Calculated properties

tetragonal NbTiO4 (I-4m2), (100) slab, 7.9 Å thick film; PBE; surface energy per unit area: 0.6 J m-2
MnP-type NiSi, (100) slab, 5.1 Å thick film; WC; mean density of states in a window of roughly ±0.2 eV centred on E_F: 0.735 states/eV per atom
Be2AlNi3 (P-3m1); SevenNet-0 (machine-learned potential); polycrystalline transverse sound velocity: 2.308 km/s; θ_D from elastic constants: 361.7 K
monoclinic Ir2Al9 (P2_1/c), (001) slab, 13.1 Å thick film; LDA (remark: doubtful: it includes the strain energy of another functional's geometry); surface energy per unit area: 1.9 J m-2